PbAgAsS4 (I-4) by DFT (PBEsol) -> harmonic mean of the directional hole effective masses 0.896 m_0
Ta8Ge (I4/mmm), cell parameters taken from Ta8Sn by HISS -> theoretical energy band gap 0.00 eV
K3TeO3F3 (R3), under biaxial strain of +3% in the (0001) plane by r2SCAN meta-GGA -> electron band mass 0.76 m_0
C6H2Cl2O4 (P2_1/c), under 6 GPa pressure by rVV10 (remark: without LO-TO splitting) -> highest phonon wavenumber at q = 0 (without LO–TO splitting) 2904 1/cm
Mg4IrPdIn2 (P-6m2) by optB88-vdW -> theoretical energy band gap 0.00 eV
Hf2ZrSiO8 (Cmm2) by MACE-MPA-0 (machine-learned potential) -> atomic volume 11.6 Å³ per atom
ordered Sr0.5Ca0.5Se2 (P4/nbm) by DFT (PBEsol) -> S-wave velocity of the polycrystalline material 2.434 km/s, ΘD (elastic) 274.8 K
ZrTi3Bi2P2 (P3m1) by HSE06 hybrid DFT (remark: doubtful: it includes the strain energy of another functional's geometry) -> formation enthalpy -0.92 eV/atom
Sn3Pb (I-42d) by GAM -> formation enthalpy 0.21 eV/atom
B3N2As (Fmm2), on the lattice of B3N2P by HSE06+D3(BJ) -> theoretical energy band gap 0.00 eV
Hf2Sn3Se10 (C2/m), under biaxial strain of -0.75% in the (001) plane by r2SCAN+D3(BJ) -> distance from selenium to the furthest atom in its first coordination sphere 2.755 Å, (001) out-of-plane strain 0.457 %
HgCd5S4Te2 (P3m1) by HSE06 hybrid DFT -> theoretical minimum direct energy gap 0.494 eV, harmonic mean of the directional hole effective masses 0.245 m_0
W3Au (Pm-3n) by DFT (PBEsol) -> atomic volume 15.8 Å³ per atom
CrWF6 (R-3) by DFT (PBEsol) (remark: doubtful: a missing or small moment may come from starting with too little spin, or none) -> total magnetic moment per atom 0.40 μB/atom
CaNiCl4 (I4/mcm) by optPBE-vdW -> atomic volume 22.6 Å³ per atom
TaCrFe4 (P-3m1), on the lattice of TaMoFe4 by PBEsol+DMFT -> long-time d-shell moment in the paramagnet (maximum over sites) 3.567 Bohr magnetons, largest instantaneous d-shell moment m_inst 3.828 Bohr magnetons
SiS2 (I4/mcm) by rev-vdW-DF2 -> threshold energy for strong absorption (10 per micrometer) 3.969 eV, reflectance at 589 nm 16.21 %, n(589 nm) 2.348, extinction coefficient κ (λ = 589 nm) 0.000, n(193 nm) 2.771, extinction coefficient κ (λ = 193 nm) 1.590
ordered BeZn0.5Hg2.5S4 (C2) by DD-r2SCANH -> theoretical minimum direct energy gap 1.707 eV
NiAu5Ag2 (I4/mmm) by SevenNet-0 (machine-learned potential) -> elastic tensor component C44 5.46 GPa, Poisson's ratio (Voigt–Reuss–Hill average) 0.468, polycrystalline longitudinal sound velocity 2.974 km/s, S-wave velocity of the polycrystalline material 0.726 km/s, ΘD (elastic) 95.55 K
C30H36Br2N2O4 (P-1) by rVV10 -> formation enthalpy -0.26 eV/atom
Fe3Ni7 (C2/m), (001) plane strained biaxially by +4.5%, remaining dimensions unchanged by r2SCAN meta-GGA -> theoretical energy band gap 0.00 eV
Cs2N3Cl (P4/mbm) by r2SCAN meta-GGA -> arithmetic mean of the Voigt and Reuss shear moduli 8.91 GPa, E_Hill 22.92 GPa, elastic tensor component C11 28.52 GPa, elastic tensor component C12 13.59 GPa, elastic tensor component C13 10.63 GPa
Cu2ZnGeS4 (Ama2) by HSE06 hybrid DFT (remark: doubtful: it includes the strain energy of another functional's geometry) -> formation enthalpy -0.43 eV/atom
Zn3STe2 (P3m1), +1% uniaxial strain along [1-100] by HSE06 hybrid DFT -> a 4.204 Å, c-axis lattice parameter 20.51 Å, density 5.148 g/cm3, mean NN distance 2.503 Å, minimum first-shell coordination distance d_min of S 2.347 Å, distance from sulfur to the furthest atom in its first coordination sphere 2.516 Å
CdAlAsTe (R3m) by DFT-LDA -> elastic tensor component C13 39.52 GPa, elastic tensor component C33 115.4 GPa, elastic tensor component C44 21.39 GPa, Poisson's ratio (Voigt–Reuss–Hill average) 0.319, polycrystalline longitudinal sound velocity 4.222 km/s, S-wave velocity of the polycrystalline material 2.179 km/s
Mg2ZnHg3O6 (C2/m) by r2SCAN meta-GGA -> S-wave velocity of the polycrystalline material 1.771 km/s, ΘD (elastic) 251.1 K
CrHfF6 (I4/mmm), collinear AFM, moments changing sign from one (001) plane to the next by SCAN+rVV10 -> theoretical energy band gap 1.22 eV
NiAu5In4 (C2/m) by PET-OMat-S (machine-learned potential) -> arithmetic mean of the Voigt and Reuss shear moduli 18.23 GPa, E_Hill 50.81 GPa, Poisson's ratio (Voigt–Reuss–Hill average) 0.394, polycrystalline longitudinal sound velocity 2.971 km/s, S-wave velocity of the polycrystalline material 1.243 km/s, ΘD (elastic) 151.3 K
Zn2MoO4 (C2/c) by HSE06 hybrid DFT -> average distance from the Mo site to its 4 nearest neighbors 1.809 Å
CsNaCd2Sb2 (P-3m1), +3% uniaxial strain along [1-100] by PBEsol+D3(BJ) -> density of states N(E) averaged over approximately EF ± 0.2 eV 0.088 states/eV per atom
PbSnS2 (P2_1/m) by GW (G0W0 from HSE06) -> theoretical energy band gap 1.20 eV [experiment: PbSnS2 (Pnma): optical gap 1.05 eV]
ordered Zn4Al0.5Ga0.5 (C2/m), under biaxial strain of -1% in the (001) plane by HISS -> atomic volume 15.1 Å³ per atom